Computed values

Compound	Functional	Remark	Result
abstraction Zn(C₂H₅)₂(g) + CH₃(g) → Zn(CH₃CH)(C₂H₅)(g) + CH₄(g)	CCSD(T)//ωB97X-D3(BJ)	the same calculation in ωB97M-V missed its lab check on activation energies; its basis overbinds saddles with such heavy atoms, so the barrier is probably too low	activation enthalpy at 298 K (from separated reactants, doublet path) 42.1 kJ/mol
gas-phase reaction SbH2(NEtMe) → SbH2(NHMe) + C2H4	ωB97M(2)//PBE0-D3(BJ)	not checked against measurements	activation enthalpy at 298 K (one step) 265.0 kJ/mol